Simulation summary

## HfPdGa (#189)
r2SCAN results
shear modulus (Hill average): 69.71 GPa
Young's modulus (Hill average): 182.2 GPa
elastic constant C11: 254.3 GPa
elastic constant C12: 105.7 GPa
elastic constant C13: 129.2 GPa
elastic constant C33: 189.1 GPa

## B4PAsSb2 (#38)
vdW-DF2 results
volume: 16.4 Å³ per atom

## TiMo5Ge2 (#115)
SevenNet-0 (machine-learned potential) results
lowest optical phonon at the zone centre (negative if imaginary): 90.91 cm⁻¹

## Ag8Co (#139)
PBEsol results
remark: not the ground state
lowest optical phonon at the zone centre (negative if imaginary): 87.32 cm⁻¹